When PdPt2Bi2 [R-3m] is calculated with r2SCAN, the calculated Eg (with SOC) is 0.00 eV.
When PdPt12Sn3 [P4/mmm] is calculated with r2SCAN, the calculated Eg (with SOC) is 0.00 eV.